First-principles data

- BaSrAg₂Au₂Sn₂Se₈ (space group P2), (001) in-plane biaxial strain of -2%: PBEsol E_strained − E_unstrained 2.267 meV atom⁻¹, avg. in-plane stress (+ = tension) -0.671 GPa
- AlGa₄NP₄ (space group R3m), (0001)-plane biaxial strain: -4.5%, cell clamped out of plane: PET-OMat-S (machine-learned potential) E_strained − E_unstrained 53.72 meV atom⁻¹, avg. in-plane stress (+ = tension) -11.18 GPa
- Ag3PS4 (space group Pmn21), +2.25% shear strain between [001] and [010]: PET-OMAD-S (machine-learned potential) E_strained − E_unstrained 0.433 meV atom⁻¹, shear stress 0.278 GPa
- MnCo₂InN (space group P4/mmm), ε_[001] = +0.8%, uniaxial: r2SCAN (remark: doubtful) E_strained − E_unstrained 0.747 meV atom⁻¹, tension-positive uniaxial stress 2.537 GPa
- HfVO₄ (space group I4₁md), ε_[100] = +1%, uniaxial: MACE-MPA-0 (machine-learned potential) (remark: doubtful: the cells may differ in a second way, such as a distortion that only some of them made, so their differences needn't come from the stated change) E_strained − E_unstrained 2.227 meV atom⁻¹, tension-positive uniaxial stress 1.381 GPa
- Li₄UO₅ (space group I4/m), (001) in-plane biaxial strain of +2.25%: N12 E_strained − E_unstrained 3.560 meV atom⁻¹, avg. in-plane stress (+ = tension) 2.928 GPa
- Cd5S2Se3 (space group I4/mmm), -2.4% uniaxial strain along [001]: PET-OMat-S (machine-learned potential) E_strained − E_unstrained 3.989 meV atom⁻¹, tension-positive uniaxial stress -2.407 GPa
- InAl₃SbAs₃ (space group P3m1), (0001) in-plane biaxial strain of +1%: PET-MAD-S 1.6 (machine-learned potential) E_strained − E_unstrained 2.127 meV atom⁻¹, avg. in-plane stress (+ = tension) 1.300 GPa